Simulation summary

HSE06 gives VCrPt$_{6}$ in P4/mmm, tetragonal (remark: doubtful: it includes the strain energy of another functional's geometry) an energy of mixing from VPt3 and CrPt3 in the Pm-3m structure of -8.176 meV/atom.